{"formula": "MoWO5", "sg": "Amm2", "xc": "GAM", "remark": "doubtful: it includes the strain energy of another functional's geometry", "formation energy [eV per atom]": -1.55}